ωB97M-V/SMD//B3LYP-D4 gives V–O bond cleavage in VO(OH)2-OVO(OH)2 (a cluster model of V2O5) by F⁻ in aqueous solution (3 added explicit waters, c(etchant) = 1 mol/L, via initial addition of the new group to the metal) (remark: this method missed its lab check; includes the metal's uptake of water; the metal may hold too few waters; forms with a further bridge, which can be much lower, were left out) a Gibbs energy of the intermediate relative to the separated reactants (with the bond whole and a new group other than water on the metal, 25 °C) of -21.6 kJ/mol and a Gibbs energy of the product complex relative to the separated reactants (25 °C) of 2.7 kJ/mol.